Crystal & Space group & Case & Functional & Remark & Result & experiment \\
\hline
Fe$_3$Co$_4$Ni$_5$ & No. 25 & - & DFT (PBE) & - & magnetic moment per atom 1.45 Bohr magnetons per atom & - \\
Si2GeSn & P-4m2 & -1% biaxial strain in the (001) plane & DFT (LDA) & - & softest optical mode frequency at q = 0 (negative if unstable) 71.01 1/cm & - \\
Li$_2$AuCl$_3$ & No. 164 & - & hybrid DFT (HSE06) & - & calculated E$_{gap}$ 2.92 eV & - \\
CrTiCN & R3m & -3% biaxial strain in the (0001) plane & DFT (PBEsol) & - & mean atomic volume 8.6 Å^3/atom & - \\
Ca3P2 & P-3m1 & -1% uniaxial strain along [11-20] & DFT (LDA) & - & calculated smallest direct gap 1.695 eV & - \\
PbSrTi$_2$O$_6$ & No. 99 & uniaxially strained by +3% along [110], zero transverse strain & DFT (PBEsol) & doubtful & electron effective mass 0.66 m₀ & - \\
Y$_6$TaNbO$_{14}$ & No. 12 & (010)-plane biaxial strain: +1.5% & DFT (PBE) & - & harmonic mean of the directional hole effective masses 1.730 m₀; strain-induced change in total energy 5.496 meV/atom; average in-plane normal stress (+ tensile, − compressive) 4.521 GPa & - \\
WMo2ReS8 & P3m1, trigonal & (0001) biaxial strain, ε = -1% & PBE+D3(BJ) & - & mean atomic volume 16.9 Å^3/atom & - \\
WMn & No. 221 & - & DFT (PBE) & doubtful & DOS at E$_F$ 1.388 states/eV per atom; average Fermi velocity 3.248 10⁵ m/s; VRH shear modulus G 66.52 GPa; isotropic Young's modulus in the Voigt–Reuss–Hill (VRH) scheme 185.4 GPa; energy relative to the Cmmm phase 8.16 meV/atom; Poisson's ratio ν$_H$ in the Hill approximation 0.394 & - \\
BaPbHf$_2$O$_6$ & No. 123 & +3.6% shear deformation between [100] and [001] & DFT (PBEsol) & - & electron effective mass 0.85 m₀ & - \\
VReSe4 & - & two-dimensional (2D) nanosheet, constrained to the VReS4 lattice & DFT (PBE) & - & electron effective mass 0.51 m₀ & - \\
RuNiGe$_2$ & No. 11 & - & rSCAN & - & density of electronic states g(E) within roughly 0.2 eV on either side of the Fermi level 0.319 states/eV per atom & - \\
zinc-blende CdTe & - & - & PBE+D3(BJ) & - & K$_0$ 40 GPa & bulk modulus = 42.4 GPa (zincblende) \\
MgZn$_2$O$_3$ & No. 8 & - & DFT (PBE) & - & shortest bond length from O to its first coordination sphere 1.980 Å; maximum first-shell bond length around oxygen 2.021 Å & - \\
YNiO$_3$ & No. 167 & - & revPBE & - & calculated E$_{gap}$ 0.00 eV & - \\
Zr$_4$CAs$_4$ & No. 139 & (001)-plane biaxial strain: +3% & DFT (PBEsol) & - & perpendicular strain ε$_⊥$ along the (001) normal -3.805 % & - \\
Pt$_3$Ni$_3$GeSi$_5$ & No. 6 & +3.6% shear deformation between [010] and [001] & DFT (PBEsol) & - & strain-induced change in total energy 5.362 meV/atom; shear stress τ 3.651 GPa & - \\
Cr2OTeCl2 & Pmm2 & - & LDA+U & - & magnetic moment per atom 1.10 Bohr magnetons per atom & - \\
NaCl-type SnP & - & - & PET-OMAD-S (machine-learned potential) & - & mean atomic volume 20.9 Å^3/atom & - \\
β-Si$_3$N$_4$ & No. 176 & under uniaxial strain of -2.4% in the [1$\bar{1}$00] direction & GFN1-xTB (tight binding) & - & electron effective mass 1.31 m₀ & Si3N4 (amorphous): electron mass = 0.5 m_e (film, approximate value) \\
WTeO6 & R-3 & +1% biaxial strain in the (0001) plane & DFT (PBE) & without LO-TO splitting & ω$_{max}$(Γ) 924 1/cm & - \\
Pt$_7$Ag & No. 225 & - & GFN1-xTB (tight binding) & - & softest optical mode frequency at q = 0 (negative if unstable) 81.20 1/cm & - \\
ordered Si$_{0.5}$Ge$_{2.5}$N$_4$ & No. 9 & (001)-plane biaxial strain: -0.8% & DFT (r2SCAN) & doubtful & harmonic mean of the directional hole effective masses 1.567 m₀ & - \\
TaMoSe4 & - & sheet & MS2 & - & work function 5.57 eV & - \\